{"compound": "Cu3Au-type PtCu3", "system": "under uniaxial strain of +1% in the [110] direction", "method": "BLYP", "volume per atom [A^3/atom]": 13.6}
{"compound": "Be2TeO", "space_group": "Cmmm, no. 65", "method": "mBJ", "hole effective mass (harmonic mean over directions) [m₀]": 0.354, "median photon energy hν for optical transitions [eV]": 6.479}
{"compound": "BaCa2SrNb2O9", "space_group": "P-3m1", "method": "r²SCAN+D3(BJ)", "remark": "doubtful: the cell and its end members may not have kept one structure", "Ba3SrNb2O9–Ca3SrNb2O9 mixing energy (P-3m1 endmembers as reference) [meV per atom]": 7.598}
{"compound": "BaAuGe3", "space_group": "I4mm", "method": "GGA-PBEsol", "elastic stiffness coefficient c33 [GPa]": 113.3, "elastic stiffness coefficient c44 [GPa]": 46.68, "direction-averaged ω_p [eV]": 4.902, "unscreened plasma energy in the basal plane [eV]": 5.735, "ω_p ∥ c [eV]": 2.515, "directionally averaged resistivity–mean free path product [10⁻¹⁶ Ω m²]": 19.71}